Sc2InN3 [Pmmm], Zn substituting for In, 1 in 4 | rev-vdW-DF2 | calculated largest Eg near the Fermi energy: 0.634 eV | calculated electronic gap between occupied and empty levels: 0.000 eV
CaHSBr [P63mc], (11-20) surface, 6.5 Å film | DFT-r2SCAN | calculated E_gap: 4.4 eV
tetragonal ordered GaP0.25As0.5Sb0.25 [I-4] | PET-OMat-S (machine-learned potential) | volume: 24 Å3/atom
TiRh3 [Pm-3m], Y substituting for Ti, 25% Y | DFT-r2SCAN | electronic density of states near the Fermi level (within about 0.4 eV): 0.864 states/eV per atom
monoclinic Ca2SiO4 (C2S) [C2/c], (010)-oriented surface, film 11.0 angstroms in thickness | DFT-r2SCAN | E_vac − E_CBM: 2.4 eV
monoclinic CsAg3Se2 [C2/m], (100)-oriented surface, film 22.8 angstroms in thickness | sX-LDA | valence band maximum below the vacuum level: 4.4 eV
NiCuSb2 [P-3m1], (10-10) surface, 10.5 Å film | DFT-PBEsol | electron work function: 4.5 eV
monoclinic ordered Sn0.5Ge0.5S0.5Se1.5 [P21/m] | MACE-MPA-0+D3(BJ) (machine-learned potential) | volume: 23 Å3/atom
monoclinic ordered Rh5Si0.5Ge2.5 [Pm] | DFT-r2SCAN | volume: 14 Å3/atom
orthorhombic AgCu2PS4 [Pmn21], Pd at the Cu position, Pd doping level: 25% | DFT-PBEsol (remark: doubtful) | net spin magnetic moment per cell: 0.498 μ_B | largest atomic spin magnetic moment: 0.165 μ_B
TiTaGe [P-62m] | MACE-MPA-0 (machine-learned potential) | volume: 16 Å3/atom
tetragonal Ca5PdAg4 [P4/mmm] | PET-OMAD-S (machine-learned potential) | VRH shear modulus G: 20.81 GPa | polycrystalline Young's modulus (Hill): 53.97 GPa | elastic stiffness constant C11: 66.23 GPa | elastic stiffness constant C12: 33.68 GPa | elastic stiffness constant C13: 33.58 GPa | elastic stiffness constant C33: 64.26 GPa